{"compound": "Na4P2S6", "space_group": "C2/m", "method": "DFT-r2SCAN", "distance to the next valence band [eV]": 0.19}
{"compound": "Zr6P2S", "space_group": "C2/m", "method": "DFT-r2SCAN", "bulk modulus [GPa]": 131}
{"compound": "CaPt2Al3", "space_group": "P6/mmm", "method": "DFT-r2SCAN", "plasma frequency [eV]": 4.54, "rms Fermi velocity [×10⁵ m/s]": 5.79, "resistivity times mean free path [×10⁻¹⁶ Ω m²]": 15.6, "lowest plasma frequency [eV]": 3.51, "highest plasma frequency [eV]": 6.09, "resistivity times mean free path along best axis [×10⁻¹⁶ Ω m²]": 10.1}
{"compound": "Nb4AuGaC2", "space_group": "P-6m2", "method": "DFT-r2SCAN", "states at the Fermi level [per eV per atom]": 0.36}
{"compound": "BaCeCl4", "space_group": "C2/c", "method": "r²SCAN+U", "mean Bader basin volume (Ba) [Å³]": 26.7, "mean Bader basin volume (Ce) [Å³]": 21.7, "mean Bader basin volume (Cl) [Å³]": 31.5}
{"compound": "Cs2NpSe3", "space_group": "C2/m", "method": "r²SCAN+rVV10", "calculated band gap [eV]": 1.08}
{"compound": "TiV2Sb", "space_group": "P4_2/mmc", "method": "DFT-r2SCAN", "bulk modulus [GPa]": 112}
{"compound": "Mo2Si", "space_group": "I4/mcm", "method": "DFT-r2SCAN", "mean Bader charge (Mo) [e]": 0.34, "mean Bader charge (Si) [e]": -0.68}